Computed values

r2SCAN+U run on Bi1 Mo1 O6 Sn1 [P42nm] finished: pressure derivative of the band gap = -42.0 meV/GPa, calculated band gap volume deformation potential = 7.26 eV, d ln M/d ln V = 0.30, K = 173 GPa
DFT-r2SCAN run on Ba1 Ca2 O8 P2 [R-3] finished: enthalpy of formation = -3.10 eV per atom
DFT-r2SCAN run on Zr6As2O [C2/m] finished: absorptive part of the interband relative permittivity at 3 eV = 13, absorptive part of the interband relative permittivity at 5 eV = 10
DFT-r2SCAN run on Rh1 Sc1 Zn1 [Cmcm] finished: Sc 3d PDOS per atom integrated over occupied states = 1.8, Sc 3d-band center vs. EF (occupied states) = -2.05 eV, Rh 4d PDOS per atom integrated over occupied states = 8.6, Rh 4d-band center vs. EF (occupied states) = -2.51 eV, Zn 3d PDOS per atom integrated over occupied states = 10, Zn 3d-band center vs. EF (occupied states) = -7.37 eV
r2SCAN+rVV10 run on AgCmSe2 [P-421m] finished: enthalpy of formation = -1.33 eV per atom
DFT-r2SCAN run on Cr1 Cu1 Ir1 O6 [P-31c] finished: crystallographic density Dx = 7.31 g/cm^3
DFT-r2SCAN run on Ir1 Mg6 Zn5 [P2/m] finished: total DOS at the Fermi energy calculated with SOC = 0.29 per eV per atom, cohesive energy including spin-orbit coupling = 2.16 eV per atom
r2SCAN+rVV10 run on CH5O3P [P21/c] finished: enthalpy of formation = -1.09 eV per atom
DFT-HSE06 run on HgMnTc2O8 [P-3m1] finished: largest unsigned sphere-projected magnetic moment among manganese sites = 4.17 Bohr magnetons
DFT-HSE06 run on ordered Cs0.5K0.5FeS2 [C2] finished: calculated band gap Eg = 2.48 eV
DFT-r2SCAN run on Cr1 Fe2 Pd9 [P4/mmm] finished: D(EF) = 0.78 per eV per atom
r2SCAN+rVV10 run on ordered Y2BiTe0.5Se0.5 [P2/m] finished: ratio of absorption cross-section to particle volume for a small sphere suspended in water at wavelengths of 400 to 700 nm = 12 μm²/μm³, ratio of absorption cross-section to particle volume for a small sphere suspended in water at wavelengths of 700 to 1350 nm = 14 μm²/μm³